{"compound": "monoclinic hafnium(IV) oxide", "space_group": "P2₁/c, #14", "system": "vacancy–zirconium complex (v_O–Zr_Hf), charge -1, spin 1/2, on the O site with 4 Hf at a mean 2.20 Å, about C1 symmetry", "method": "DD-PBE0 on HSE06 geometries", "net spin on all the Hf atoms [electrons]": 0.32, "net spin on all the O atoms [electrons]": 0.28, "net spin on all the Zr atoms [electrons]": 0.41}